Q: What does r2SCAN with half a core hole give for the mean spectrum of 8 random O atoms in Ga-Zn-O in the amorphous phase (Ga:Zn at. ratio 1:5) (quenched structure 6, no defects, broadening of 1 eV, energy axis shifted so the ZnO peak matches experiment) (remark: not checked against measurements; a learned potential made the glass)?
A: The oxygen K-shell absorption cross-section σ at the spectrum's only peak is 1.13 Mb.

Q: What does r2SCAN with a full core hole give for an O atom (neighbours Ga at 1.98 Å (which has 5 O), Zn at 2.04 Å (4 O), In at 2.11 Å (5 O), Ga at 2.21 Å (5 O)) in amorphous In-Ga-Zn oxide (In:Ga:Zn = 2:3:1) (defect-free, quenched sample 7, rearranged to a lower form, 1 eV broadening, energy scale calibrated to ZnO's measured peak) (remark: not checked against measurements; a learned potential made the glass)?
A: The O K-edge absorption cross section at the 1st of 3 peaks is 1.06 Mb, the absolute height of the 2nd of 3 peaks in the oxygen K-edge absorption spectrum is 0.88 Mb and the O K-edge NEXAFS cross section at the 3rd of 3 maxima is 0.95 Mb.

Q: What does r2SCAN with half a core hole give for an O atom (neighbours Zn at 1.97 Å (which has 4 O), Zn at 2.04 Å (4 O), Zn at 2.11 Å (4 O), In at 2.11 Å (5 O)) in In-Zn-O in the amorphous phase (In:Zn at. ratio 1:5) (quenched structure 2, no defects, broadening of 1 eV, energy axis shifted so the ZnO peak matches experiment) (remark: not checked against measurements; a learned potential made the glass)?
A: The O K-edge absorption cross section at the 1st of 3 peaks is 1.03 Mb, the absolute height of the 2nd of 3 peaks in the oxygen K-edge absorption spectrum is 1.37 Mb and the O K-edge NEXAFS cross section at the 3rd of 3 maxima is 0.52 Mb.

Q: What does r2SCAN with a full core hole give for an O atom (neighbours Ga at 1.83 Å (which has 4 O), Ga at 2.01 Å (5 O), In at 2.24 Å (5 O); 3.27 Å from the defect) at an O vacancy (charge 0; the missing O was bonded to 2 In and 2 Ga; nearest metals In at 2.0 Å, In at 2.0 Å, Ga at 2.1 Å, Ga at 2.5 Å and Ga at 3.1 Å) in In-Ga-O in the amorphous phase (In:Ga at. ratio 1:5) (1 eV broadening, energies calibrated against the measured ZnO peak) (remark: not checked against measurements; a learned potential made the glass)?
A: The O K-edge absorption cross section at the 1st of 2 peaks is 1.24 Mb and the absolute height of the 2nd of 2 peaks in the oxygen K-edge absorption spectrum is 0.68 Mb.

Task: estimate the LAK with a full core hole on r2SCAN geometries result for an O atom (neighbours Ga at 1.85 Å (which has 5 O), In at 2.09 Å (5 O), In at 2.21 Å (6 O)) in In-Ga-Zn oxide (amorphous, 3:1:1 metal atomic ratio) (quenched structure 7, no defects, broadening of 1 eV, energy axis shifted so the ZnO peak matches experiment) (remark: not checked against measurements; a learned potential made the glass).
Answer: O K-edge absorption cross section at the 1st of 3 peaks 0.75 Mb, absolute height of the 2nd of 3 peaks in the oxygen K-edge absorption spectrum 0.84 Mb and O K-edge NEXAFS cross section at the 3rd of 3 maxima 0.43 Mb

Q: What does r2SCAN with a full core hole give for an O atom (neighbours Ga at 1.82 Å (which has 4 O), Ga at 1.86 Å (4 O), Zn at 2.02 Å (4 O); 2.41 Å from the defect) at an O vacancy (charge +2; the missing O was bonded to 3 Ga and 1 Zn; nearest metals Ga at 2.1 Å, Zn at 2.3 Å, Ga at 2.4 Å, Ga at 2.4 Å and Ga at 3.1 Å) in low-density amorphous InGaZnO4 (5.53 g/cm³) (1 eV broadening, energies calibrated against the measured ZnO peak) (remark: not checked against measurements; a learned potential made the glass)?
A: The oxygen K-shell absorption cross-section σ at the spectrum's only peak is 1.11 Mb.

Q: What does r2SCAN with half a core hole give for an O atom (neighbours Ga at 1.84 Å (which has 4 O), Zn at 1.96 Å (4 O), In at 2.16 Å (5 O)) in In-Ga-Zn oxide (amorphous, 1:3:6 metal atomic ratio) (quenched structure 7, no defects, broadening of 1 eV, energy axis shifted so the ZnO peak matches experiment) (remark: not checked against measurements; a learned potential made the glass)?
A: The O K-edge absorption cross section at the 1st of 2 peaks is 0.97 Mb and the absolute height of the 2nd of 2 peaks in the oxygen K-edge absorption spectrum is 1.19 Mb.

Q: What does LAK with a full core hole on r2SCAN geometries give for an O atom (neighbours In at 2.10 Å (which has 6 O), In at 2.15 Å (5 O), In at 2.29 Å (5 O), In at 2.42 Å (6 O)) in In-Zn-O in the amorphous phase (In:Zn at. ratio 5:1) (quenched structure 5, no defects, broadening of 1 eV, energy axis shifted so the ZnO peak matches experiment) (remark: not checked against measurements; a learned potential made the glass)?
A: The O K-edge absorption cross section at the 1st of 3 peaks is 1.12 Mb, the absolute height of the 2nd of 3 peaks in the oxygen K-edge absorption spectrum is 0.60 Mb and the O K-edge NEXAFS cross section at the 3rd of 3 maxima is 0.43 Mb.

Task: estimate the r2SCAN with half a core hole result for an O atom (neighbours Ga at 1.91 Å (which has 4 O), Ga at 1.98 Å (4 O), Zn at 2.03 Å (4 O), In at 2.29 Å (5 O); 3.05 Å from the defect) at an O vacancy (charge +2; the missing O was bonded to 2 In and 2 Zn; nearest metals Zn at 2.2 Å, Zn at 2.2 Å, Ga at 2.7 Å, In at 2.8 Å and In at 2.9 Å) in In-Ga-Zn oxide (amorphous, 1:1:4 metal atomic ratio) (1 eV broadening, energies calibrated against the measured ZnO peak) (remark: not checked against measurements; a learned potential made the glass).
Answer: O K-edge absorption cross section at the 1st of 3 peaks 1.16 Mb, absolute height of the 2nd of 3 peaks in the oxygen K-edge absorption spectrum 0.90 Mb and O K-edge NEXAFS cross section at the 3rd of 3 maxima 0.97 Mb

Q: What does r2SCAN with a full core hole give for an O atom (of a hydroxyl; neighbours Zn at 1.98 Å (which has 4 O), Zn at 2.00 Å (4 O), Zn at 2.09 Å (4 O); H at 1.022 Å; 1.02 Å from the defect) at interstitial H (charge +1; as a hydroxyl; nearest metals Zn at 2.3 Å, Zn at 2.3 Å, Zn at 2.7 Å, Zn at 2.7 Å and Ga at 2.8 Å) in In-Ga-Zn oxide (amorphous, 2:1:3 metal atomic ratio) (1 eV broadening, energies calibrated against the measured ZnO peak) (remark: not checked against measurements; a learned potential made the glass)?
A: The O K-edge absorption cross section at the 1st of 2 peaks is 1.11 Mb and the absolute height of the 2nd of 2 peaks in the oxygen K-edge absorption spectrum is 1.21 Mb.

Task: estimate the r2SCAN with a full core hole result for an O atom (neighbours Zn at 2.01 Å (which has 5 O), In at 2.10 Å (6 O), In at 2.10 Å (5 O), In at 2.27 Å (6 O)) in In-Ga-Zn oxide (amorphous, 5:1:3 metal atomic ratio) (quenched structure 6, no defects, broadening of 1 eV, energy axis shifted so the ZnO peak matches experiment) (remark: not checked against measurements; a learned potential made the glass).
Answer: O K-edge absorption cross section at the 1st of 4 peaks 0.75 Mb, absolute height of the 2nd of 4 peaks in the oxygen K-edge absorption spectrum 0.95 Mb, O K-edge NEXAFS cross section at the 3rd of 4 maxima 0.74 Mb and photoabsorption cross-section σ at O K-edge peak 4 of 4 0.51 Mb

Task: estimate the LAK with a full core hole on r2SCAN geometries result for an O atom (neighbours Ga at 1.99 Å (which has 4 O), In at 2.16 Å (5 O), In at 2.20 Å (5 O), In at 2.28 Å (4 O); 3.99 Å from the defect) at an O vacancy (charge 0; the missing O was bonded to 3 In; nearest metals In at 1.7 Å, In at 2.0 Å, In at 2.2 Å, In at 3.2 Å and In at 3.3 Å) in amorphous In-Ga oxide (In:Ga = 2:1) (1 eV broadening, energy scale calibrated to ZnO's measured peak) (remark: not checked against measurements; a learned potential made the glass).
Answer: O K-edge absorption cross section at the 1st of 2 peaks 1.02 Mb and absolute height of the 2nd of 2 peaks in the oxygen K-edge absorption spectrum 0.52 Mb

Task: estimate the LAK with a full core hole on r2SCAN geometries result for an O atom (neighbours Ga at 1.91 Å (which has 5 O), Zn at 2.08 Å (4 O), In at 2.16 Å (6 O), In at 2.17 Å (6 O)) in In-Ga-Zn oxide (amorphous, 2:2:1 metal atomic ratio) (quenched structure 7, no defects, broadening of 1 eV, energy axis shifted so the ZnO peak matches experiment) (remark: not checked against measurements; a learned potential made the glass).
Answer: O K-edge absorption cross section at the 1st of 3 peaks 1.22 Mb, absolute height of the 2nd of 3 peaks in the oxygen K-edge absorption spectrum 0.74 Mb and O K-edge NEXAFS cross section at the 3rd of 3 maxima 0.82 Mb

Q: What does r2SCAN with a full core hole give for an O atom (neighbours Ga at 1.82 Å (which has 4 O), Zn at 2.08 Å (4 O), Zn at 2.09 Å (4 O), In at 2.26 Å (4 O); 2.1 Å from the defect) at an O vacancy (charge 0; the missing O was bonded to 1 In and 2 Ga; nearest metals In at 1.6 Å, Ga at 1.7 Å, Ga at 2.2 Å, Zn at 3.4 Å and Zn at 3.5 Å) in In-Ga-Zn oxide (amorphous, 2:1:1 metal atomic ratio) (1 eV broadening, energies calibrated against the measured ZnO peak) (remark: not checked against measurements; a learned potential made the glass)?
A: The O K-edge absorption cross section at the 1st of 4 peaks is 1.17 Mb, the absolute height of the 2nd of 4 peaks in the oxygen K-edge absorption spectrum is 0.77 Mb, the O K-edge NEXAFS cross section at the 3rd of 4 maxima is 0.47 Mb and the photoabsorption cross-section σ at O K-edge peak 4 of 4 is 0.50 Mb.

Q: What does r2SCAN with a full core hole give for an O atom (neighbours Ga at 1.75 Å (which has 4 O), Ga at 1.79 Å (5 O)) in Ga-Zn-O in the amorphous phase (Ga:Zn at. ratio 5:1) (quenched structure 4, no defects, broadening of 1 eV, energy axis shifted so the ZnO peak matches experiment) (remark: not checked against measurements; a learned potential made the glass)?
A: The O K-edge absorption cross section at the 1st of 4 peaks is 0.70 Mb, the absolute height of the 2nd of 4 peaks in the oxygen K-edge absorption spectrum is 0.71 Mb, the O K-edge NEXAFS cross section at the 3rd of 4 maxima is 0.91 Mb and the photoabsorption cross-section σ at O K-edge peak 4 of 4 is 0.43 Mb.

Task: estimate the r2SCAN with a full core hole result for an O atom (neighbours In at 2.15 Å (which has 5 O), In at 2.16 Å (6 O), In at 2.25 Å (4 O), In at 2.34 Å (5 O); 2.33 Å from the defect) at an O vacancy (charge 0; the missing O was bonded to 4 In; nearest metals In at 1.7 Å, In at 2.2 Å, In at 2.3 Å, In at 2.6 Å and In at 3.8 Å) in a-In2O3 (1 eV broadening, energies calibrated against the measured ZnO peak) (remark: not checked against measurements; a learned potential made the glass; it may ionize in a larger cell; includes a lasting rearrangement of the glass).
Answer: O K-edge absorption cross section at the 1st of 3 peaks 1.09 Mb, absolute height of the 2nd of 3 peaks in the oxygen K-edge absorption spectrum 0.63 Mb and O K-edge NEXAFS cross section at the 3rd of 3 maxima 0.62 Mb

Q: What does r2SCAN with a full core hole give for an O atom (neighbours Zn at 1.96 Å (which has 4 O), Zn at 1.98 Å (4 O), Zn at 2.02 Å (4 O), Zn at 2.09 Å (5 O)) in Ga-Zn-O in the amorphous phase (Ga:Zn at. ratio 1:1) (quenched structure 2, no defects, broadening of 1 eV, energy axis shifted so the ZnO peak matches experiment) (remark: not checked against measurements; a learned potential made the glass)?
A: The O K-edge absorption cross section at the 1st of 2 peaks is 0.98 Mb and the absolute height of the 2nd of 2 peaks in the oxygen K-edge absorption spectrum is 1.18 Mb.

Task: estimate the r2SCAN with a full core hole result for an O atom (neighbours Zn at 2.00 Å (which has 4 O), Zn at 2.02 Å (5 O), In at 2.11 Å (6 O), In at 2.19 Å (6 O)) in amorphous In-Zn oxide (In:Zn = 2:1) (defect-free, quenched sample 1, 1 eV broadening, energy scale calibrated to ZnO's measured peak) (remark: not checked against measurements; a learned potential made the glass).
Answer: O K-edge absorption cross section at the 1st of 3 peaks 0.83 Mb, absolute height of the 2nd of 3 peaks in the oxygen K-edge absorption spectrum 0.81 Mb and O K-edge NEXAFS cross section at the 3rd of 3 maxima 0.79 Mb

Q: What does r2SCAN with a full core hole give for an O atom (neighbours Ga at 1.88 Å (which has 4 O), Ga at 1.91 Å (4 O), Zn at 1.93 Å (3 O); 2.98 Å from the defect) at an O vacancy (charge +2; the missing O was bonded to 2 Ga and 1 Zn; nearest metals Zn at 2.6 Å, Zn at 3.0 Å, Ga at 3.1 Å, Ga at 3.2 Å and Ga at 3.6 Å) in amorphous Ga-Zn oxide (Ga:Zn = 2:1) (1 eV broadening, energy scale calibrated to ZnO's measured peak) (remark: not checked against measurements; a learned potential made the glass)?
A: The O K-edge absorption cross section at the 1st of 3 peaks is 1.66 Mb, the absolute height of the 2nd of 3 peaks in the oxygen K-edge absorption spectrum is 0.86 Mb and the O K-edge NEXAFS cross section at the 3rd of 3 maxima is 0.46 Mb.

Q: What does LAK with a full core hole on r2SCAN geometries give for an O atom (neighbours In at 2.06 Å (which has 5 O), In at 2.09 Å (4 O), In at 2.14 Å (6 O); 3.53 Å from the defect) at an O vacancy (charge +2; the missing O was bonded to 3 In; nearest metals In at 2.5 Å, In at 2.6 Å, In at 2.9 Å, Ga at 3.1 Å and In at 3.2 Å) in In-Ga-O in the amorphous phase (In:Ga at. ratio 3:1) (1 eV broadening, energies calibrated against the measured ZnO peak) (remark: not checked against measurements; a learned potential made the glass; includes a lasting rearrangement of the glass)?
A: The O K-edge absorption cross section at the 1st of 5 peaks is 0.91 Mb, the absolute height of the 2nd of 5 peaks in the oxygen K-edge absorption spectrum is 0.61 Mb, the O K-edge NEXAFS cross section at the 3rd of 5 maxima is 0.49 Mb, the photoabsorption cross-section σ at O K-edge peak 4 of 5 is 0.40 Mb and the photoabsorption cross-section σ at O K-edge peak 5 of 5 is 0.44 Mb.

Task: estimate the r2SCAN with half a core hole result for an O atom (neighbours Zn at 1.94 Å (which has 4 O), Zn at 1.96 Å (4 O), Zn at 2.01 Å (4 O), Zn at 2.01 Å (3 O); 2.4 Å from the defect) at an O vacancy (charge 0; the missing O was bonded to 2 In and 1 Zn; nearest metals Zn at 1.2 Å, In at 1.9 Å, In at 2.1 Å, Zn at 3.2 Å and Zn at 3.4 Å) in amorphous In-Zn oxide (In:Zn = 1:3) (1 eV broadening, energy scale calibrated to ZnO's measured peak) (remark: not checked against measurements; a learned potential made the glass).
Answer: O K-edge absorption cross section at the 1st of 4 peaks 1.25 Mb, absolute height of the 2nd of 4 peaks in the oxygen K-edge absorption spectrum 0.82 Mb, O K-edge NEXAFS cross section at the 3rd of 4 maxima 0.68 Mb and photoabsorption cross-section σ at O K-edge peak 4 of 4 0.55 Mb

Task: estimate the r2SCAN with a full core hole result for an O atom (neighbours Ga at 1.90 Å (which has 4 O), Zn at 2.02 Å (4 O), In at 2.13 Å (5 O), In at 2.32 Å (5 O); 1.67 Å from the defect) at an O vacancy (charge +2; the missing O was bonded to 2 In, 1 Ga and 1 Zn; nearest metals Ga at 1.6 Å, Zn at 2.1 Å, In at 2.6 Å, In at 2.8 Å and Zn at 3.4 Å) in In-Ga-Zn oxide (amorphous, 2:1:2 metal atomic ratio) (1 eV broadening, energies calibrated against the measured ZnO peak) (remark: not checked against measurements; a learned potential made the glass).
Answer: O K-edge absorption cross section at the 1st of 4 peaks 1.16 Mb, absolute height of the 2nd of 4 peaks in the oxygen K-edge absorption spectrum 0.67 Mb, O K-edge NEXAFS cross section at the 3rd of 4 maxima 0.46 Mb and photoabsorption cross-section σ at O K-edge peak 4 of 4 0.48 Mb

Q: What does r2SCAN with a full core hole give for an O atom (neighbours Zn at 1.85 Å (which has 3 O), Ga at 1.87 Å (4 O), Ga at 1.91 Å (4 O); 1.99 Å from the defect) at an O vacancy (charge +2; the missing O was bonded to 1 Ga and 2 Zn; nearest metals Zn at 1.8 Å, Ga at 1.9 Å, Zn at 2.2 Å, Ga at 3.1 Å and Zn at 3.4 Å) in Ga-Zn-O in the amorphous phase (Ga:Zn at. ratio 1:2) (1 eV broadening, energies calibrated against the measured ZnO peak) (remark: not checked against measurements; a learned potential made the glass; includes a lasting rearrangement of the glass)?
A: The O K-edge absorption cross section at the 1st of 2 peaks is 0.93 Mb and the absolute height of the 2nd of 2 peaks in the oxygen K-edge absorption spectrum is 1.02 Mb.

Task: estimate the r2SCAN with half a core hole result for an O atom (neighbours Zn at 2.10 Å (which has 4 O), In at 2.19 Å (5 O), Zn at 2.21 Å (5 O), In at 2.30 Å (6 O); 2.35 Å from the defect) at an O vacancy (charge +2; the missing O was bonded to 2 In and 2 Zn; nearest metals Zn at 2.1 Å, In at 2.3 Å, Zn at 2.5 Å, In at 3.0 Å and In at 3.6 Å) in In-Zn-O in the amorphous phase (In:Zn at. ratio 1:1) (1 eV broadening, energies calibrated against the measured ZnO peak) (remark: not checked against measurements; a learned potential made the glass; includes a lasting rearrangement of the glass).
Answer: O K-edge absorption cross section at the 1st of 2 peaks 1.37 Mb and absolute height of the 2nd of 2 peaks in the oxygen K-edge absorption spectrum 0.80 Mb